DFT results

We ran DFT-PBE on BaMgPt (P4/nmm) and found that its volumetric mass density is 7.16 g/cc, its formation energy with respect to competing phases is -48 meV per atom, its cohesive energy of the solid is 3.68 eV per atom and its density of states at the Fermi level is 0.32 per eV per atom.

When double perovskite LiBa2ReO6 (Fm-3m) is calculated with DFT-r2SCAN, the volumetric mass density is 6.98 g/cc and the formation energy with respect to competing phases is -90 meV per atom.

When Rb2CrF5 (P4/mmm) is calculated with r²SCAN+U, the volumetric mass density is 3.52 g/cc and the formation energy with respect to competing phases is 15 meV per atom.

When DyIr2BeSi (P4/nmm) is calculated with DFT-PBE, the volumetric mass density is 12.32 g/cc, the formation energy with respect to competing phases is -27 meV per atom and the density of states at the Fermi level is 0.42 per eV per atom.

We ran DFT-r2SCAN on Y3Mg3Ga2Si (P-6) and found that its volumetric mass density is 4.23 g/cc, its cohesive energy of the solid is 3.68 eV per atom and its density of states at the Fermi level is 0.45 per eV per atom.

We ran DFT-r2SCAN on MgSiF6 (P312) and found that its volumetric mass density is 3.26 g/cc, its formation energy with respect to competing phases is 16 meV per atom and its cohesive energy of the solid is 5.05 eV per atom.

When CsNa3(N3)4 (C2/m) is calculated with DFT-r2SCAN, the volumetric mass density is 2.32 g/cc, the formation energy with respect to competing phases is 42 meV per atom and the cohesive energy of the solid is 3.94 eV per atom.

We ran r²SCAN+rVV10 on SrCaCu4S4 (P21/m) and found that its volumetric mass density is 4.91 g/cc, its formation energy with respect to competing phases is 30 meV per atom and its cohesive energy of the solid is 4.40 eV per atom.

When Sr3Ca2N10 (C2/m) is calculated with DFT-PBE, the volumetric mass density is 3.70 g/cc, the cohesive energy of the solid is 4.57 eV per atom and the density of states at the Fermi level is 0.48 per eV per atom.

We ran r²SCAN+U on Tl3MnO4 (P63) and found that its volumetric mass density is 7.25 g/cc and its formation energy with respect to competing phases is 54 meV per atom.

We ran rev-vdW-DF2 on AlZr4RuI4 (P-3m1) and found that its volumetric mass density is 6.09 g/cc and its density of states at the Fermi level is 0.532 per eV per atom.

When FeVO4 (I-4) is calculated with r²SCAN+U, the volumetric mass density is 2.17 g/cc. Experimentally, FeVO4 (P-1) has a density of 3650 kg/m³.

We ran DFT-PBE on HfZrCl8 (P2) and found that its volumetric mass density is 2.58 g/cc, its formation energy with respect to competing phases is 0 meV per atom and its cohesive energy of the solid is 4.27 eV per atom.

When Mn2VSe3 (R3m) is calculated with DFT-r2SCAN, the volumetric mass density is 5.64 g/cc, the formation energy with respect to competing phases is 39 meV per atom and the cohesive energy of the solid is 4.06 eV per atom.

When CsAlTi2O6 (C2/m) is calculated with r²SCAN+rVV10, the volumetric mass density is 4.23 g/cc, the formation energy with respect to competing phases is -1 meV per atom and the cohesive energy of the solid is 6.35 eV per atom.

We ran DFT-r2SCAN on Be7Nb2MoN10 (Cm) and found that its volumetric mass density is 4.35 g/cc and its cohesive energy of the solid is 5.66 eV per atom.

When LiAlC (F-43m) is calculated with DFT-r2SCAN, the volumetric mass density is 2.61 g/cc, the formation energy with respect to competing phases is 29 meV per atom and the cohesive energy of the solid is 4.46 eV per atom.

We ran DFT-r2SCAN on CuP2O6 (C2) and found that its volumetric mass density is 3.19 g/cc, its formation energy with respect to competing phases is 32 meV per atom and its cohesive energy of the solid is 5.02 eV per atom.

We ran r²SCAN+rVV10 on RaTe (P63/mmc) and found that its volumetric mass density is 5.10 g/cc and its cohesive energy of the solid is 3.89 eV per atom.

We ran r²SCAN+U+rVV10 on CsFeGeO4 (F-43m) and found that its volumetric mass density is 3.81 g/cc.

When Sr2Sb2O2Se3 (C2/m) is calculated with DFT-PBE, the volumetric mass density is 5.17 g/cc, the formation energy with respect to competing phases is -28 meV per atom and the cohesive energy of the solid is 4.04 eV per atom.

When K2Sn2S5 (C2/c) is calculated with DFT-PBE, the volumetric mass density is 3.14 g/cc, the formation energy with respect to competing phases is -18 meV per atom and the cohesive energy of the solid is 3.37 eV per atom. When K2Sn2S5 (C2/c) is measured, the density is 3.33 g/cm³ (monoclinic, calculated from the measured cell, X-ray).

We ran r²SCAN+U on Ra5Ni5F29 (P1) and found that its volumetric mass density is 4.79 g/cc and its formation energy with respect to competing phases is 46 meV per atom.

We ran DFT-r2SCAN on Co2NiGa (I4/mmm) and found that its volumetric mass density is 8.93 g/cc and its formation energy with respect to competing phases is 94 meV per atom.

When BaHgO2 (R-3m) is calculated with DFT-r2SCAN, the volumetric mass density is 6.44 g/cc, the formation energy with respect to competing phases is -171 meV per atom and the cohesive energy of the solid is 3.82 eV per atom.

When KBa2GdTe4 (Fmm2) is calculated with r²SCAN+rVV10, the volumetric mass density is 5.11 g/cc and the cohesive energy of the solid is 4.25 eV per atom.

We ran DFT-PBE on HoIn3 (Pm-3m) and found that its volumetric mass density is 8.48 g/cc, its formation energy with respect to competing phases is -71 meV per atom and its density of states at the Fermi level is 0.57 per eV per atom.

When AcCoO3 (C2/c) is calculated with r²SCAN+U, the volumetric mass density is 9.23 g/cc.

When YCu2Ga2 (I4/mmm) is calculated with DFT-r2SCAN, the volumetric mass density is 6.99 g/cc, the cohesive energy of the solid is 4.00 eV per atom and the density of states at the Fermi level is 0.46 per eV per atom.

When SnGeS2 (Pmn21) is calculated with r²SCAN+rVV10, the volumetric mass density is 4.67 g/cc, the formation energy with respect to competing phases is 24 meV per atom and the cohesive energy of the solid is 3.81 eV per atom.

When Fe2RhSi (F-43m) is calculated with DFT-PBE, the volumetric mass density is 8.26 g/cc, the formation energy with respect to competing phases is 61 meV per atom, the cohesive energy of the solid is 5.41 eV per atom and the density of states at the Fermi level is 0.42 per eV per atom.

When TbRhPtGe (Pna21) is calculated with DFT-PBE, the volumetric mass density is 12.12 g/cc, the formation energy with respect to competing phases is 32 meV per atom and the density of states at the Fermi level is 0.64 per eV per atom.